| Crystal | Space group | Case | Theory | Distance between beryllium and its closest atom in the bulk, charge +2 [Å] | net charge on the beryllium atom from Löwdin population analysis, for the bulk defect with total charge +2 [e] |
|---|---|---|---|---|---|
| indium(III) phosphide (InP) | F-43m | beryllium interstitial at the P-core 90-degree Shockley partial, Burgers vector 1/6⟨112⟩, line along ⟨110⟩, glide plane (111), core structure: glide set, with the double-period reconstruction, one defect per 16.7 Å of line | r²SCAN | 2.22 | 1.46 |